DFT results

formula	symmetry	system	functional	ionization potential [eV]
Ga3PSb2	I-4m2, No. 119	(100) face, slab thickness = 8.5 Å	PBEsol+D3	4.6